When the reaction [C2H3O2]* + MoCp2H2 → H* + [C2H3O2]MoH(C5H5)2* (MoCp2H2 = bis(cyclopentadienyl)dihydridomolybdenum) at a full inhibitor layer of acetic acid (bound by AcOH + OH* → C2H3O2* + H2O; 5.4 per nm²), less one molecule per cell, on amorphous Al2O3 surface with an OH density of 7.2 nm⁻² (cell footprint 1.11 nm², gas pressure set to 10 Pa) is calculated with transition-state theory on optB88-vdW//r2SCAN+rVV10 (remark: not checked against measurements; from a constrained structure, not a true saddle; one patch of a glass that a learned potential made; the product can fall back, so it assumes a further step that takes 1 s; the reference layer relaxed to a lower form; the slab has a lower form; with estimated vibrations), the log10 of the net turnover frequency in s⁻¹ at 150 °C, neglecting competing reactions is -23.6, the log10 of the net turnover frequency in s⁻¹ at 250 °C, neglecting competing reactions is -21.7 and the log10 of the net turnover frequency in s⁻¹ at 350 °C, neglecting competing reactions is -20.5.
We ran transition-state theory on optB88-vdW//r2SCAN+rVV10 on the reaction [C5H6O2]H* + Ta(NMe2)5 → [C5H6O2]Ta(NMe2)4* + HNMe2 (Ta(NMe2)5 = pentakis(dimethylamido)tantalum) at a full inhibitor layer of acetylacetone (enol) (bound by Hacac → C5H7O2* + ½ H2; 2.5 per nm²) on clean (0001) facet of Ru (cell footprint 1.57 nm², gas pressure set to 10 Pa) (remark: not checked against measurements; from a constrained structure, not a true saddle; with estimated vibrations) and found that its log10 of the net turnover frequency in s⁻¹ at 150 °C, neglecting competing reactions is -1.4, its log10 of the net turnover frequency in s⁻¹ at 250 °C, neglecting competing reactions is -2.4 and its log10 of the net turnover frequency in s⁻¹ at 350 °C, neglecting competing reactions is -3.1.
We ran transition-state theory on optB88-vdW//r2SCAN+rVV10 on the reaction Si(OH)(OtBu)3 → C12H27O4Si* + H* (by O-H scission, opening one of the surface's Si-N bonds; Si(OH)(OtBu)3 = tris(tert-butoxy)(hydroxy)silane) on amorphous Si3N4 with 4.3 NH2 and 4.3 NH per nm² (1.16 nm² cell, gas at 10 Pa) (remark: r2SCAN+rVV10 missed its lab check on sticking probabilities; a lower path may exist; crowded by its periodic images; its edge-sharing tetrahedra may be unusually reactive; one patch of a glass that a learned potential made; the product can fall back, so it assumes a further step that takes 1 s; the slab has a lower form) and found that its log10 of the net turnover frequency in s⁻¹ at 150 °C, neglecting competing reactions is 3.0, its log10 of the net turnover frequency in s⁻¹ at 250 °C, neglecting competing reactions is 2.8, its log10 of the net turnover frequency in s⁻¹ at 350 °C, neglecting competing reactions is 0.0 and its log10 of the net turnover frequency in s⁻¹ at 450 °C, neglecting competing reactions is -2.2.
When the reaction [C5H4N]* + Ru(tmm)(CO)3 → [C5H4N]Ru(tmm)(CO)2* + CO (Ru(tmm)(CO)3 = tricarbonyl(trimethylenemethane)ruthenium) at a full inhibitor layer of pyridine (bound by pyridine → C5H4N* + ½ H2; 4.7 per nm²) on bare Cu(111) (1.48 nm² cell, gas at 10 Pa) is calculated with transition-state theory on r2SCAN+rVV10 (remark: not checked against measurements; from a constrained structure, not a true saddle; the final products' energy is unknown; with estimated vibrations), the log10 of the net turnover frequency in s⁻¹ at 150 °C, neglecting competing reactions is -36.8, the log10 of the net turnover frequency in s⁻¹ at 250 °C, neglecting competing reactions is -29.9 and the log10 of the net turnover frequency in s⁻¹ at 350 °C, neglecting competing reactions is -25.2.
When the reaction [C5H13O2Si]* + Ru(tmm)(CO)3 → [C5H13O2Si]Ru(tmm)(CO)2* + CO (Ru(tmm)(CO)3 = tricarbonyl(trimethylenemethane)ruthenium) at a full inhibitor layer of trimethoxy(propyl)silane (bound by Si(nPr)(OMe)3 + H* → SiC5H13O2* + CH4O; 2.8 per nm²), less one molecule per cell, on amorphous SiO2 surface with an OH density of 4.1 nm⁻² (cell footprint 1.45 nm², gas pressure set to 10 Pa) is calculated with transition-state theory on r2SCAN+rVV10 (remark: not checked against measurements; an unconfirmed saddle; one patch of a glass that a learned potential made; the slab has a lower form; with estimated vibrations), the log10 of the net turnover frequency in s⁻¹ at 150 °C, neglecting competing reactions is -17.4, the log10 of the net turnover frequency in s⁻¹ at 250 °C, neglecting competing reactions is -14.4 and the log10 of the net turnover frequency in s⁻¹ at 350 °C, neglecting competing reactions is -12.3.
We ran transition-state theory on r2SCAN+rVV10 on the reaction AlEt3 → C6H14Al* + H* (by C-H scission; AlEt3 = triethylaluminium) at a full inhibitor layer of butanethiol (bound by BuSH → C4H9S* + ½ H2; 5.9 per nm²), less one molecule per cell, on clean (110) facet of Mo (cell footprint 1.54 nm², gas pressure set to 10 Pa) (remark: not checked against measurements; an unconfirmed saddle; assumes that the H is carried off; the inhibitors move aside, over an unknown barrier; the top may be a constrained point on the way into the layer; with estimated vibrations) and found that its log10 of the net turnover frequency in s⁻¹ at 150 °C, neglecting competing reactions is -14.9, its log10 of the net turnover frequency in s⁻¹ at 250 °C, neglecting competing reactions is -12.6 and its log10 of the net turnover frequency in s⁻¹ at 350 °C, neglecting competing reactions is -11.0.
When the reaction HfCl4 → HfCl3* + Cl* at a full inhibitor layer of (dimethylamino)trimethylsilane (bound by SiMe3(NMe2) + H* → SiC3H9* + C2H7N; 2.5 per nm²), less one molecule per cell, on amorphous HfO2 surface with an OH density of 6.7 nm⁻² (cell footprint 1.19 nm², gas pressure set to 10 Pa) is calculated with transition-state theory on HSE06-D3(BJ)//r2SCAN+rVV10 (remark: not checked against measurements; an unconfirmed saddle; in the adsorbed product the ligand only bridges to the surface; one patch of a glass that a learned potential made; the product can fall back, so it assumes a further step that takes 1 s; with estimated vibrations), the log10 of the net turnover frequency in s⁻¹ at 150 °C, neglecting competing reactions is -4.0, the log10 of the net turnover frequency in s⁻¹ at 250 °C, neglecting competing reactions is -3.0 and the log10 of the net turnover frequency in s⁻¹ at 350 °C, neglecting competing reactions is -2.4.
When the reaction Hf(NMe2)4 → C8H23HfN4* + H* (by C-H scission; Hf(NMe2)4 = tetrakis(dimethylamido)hafnium) at a full inhibitor layer of (dimethylamino)trimethylsilane (bound by SiMe3(NMe2) → SiC5H14N* + ½ H2; 2.0 per nm²) on clean (110) facet of W (cell footprint 1.48 nm², gas pressure set to 10 Pa) is calculated with transition-state theory on r2SCAN+rVV10 (remark: not checked against measurements; an unconfirmed saddle; assumes that the H is carried off; the inhibitors move aside, over an unknown barrier; with estimated vibrations), the log10 of the net turnover frequency in s⁻¹ at 150 °C, neglecting competing reactions is -7.4, the log10 of the net turnover frequency in s⁻¹ at 250 °C, neglecting competing reactions is -7.3 and the log10 of the net turnover frequency in s⁻¹ at 350 °C, neglecting competing reactions is -7.2.